{"compound": "Pb5S3SeTe", "space_group": "Imm2", "method": "LDA", "remark": "doubtful: it includes the strain energy of another functional's geometry", "ΔEf [eV/atom]": -0.49}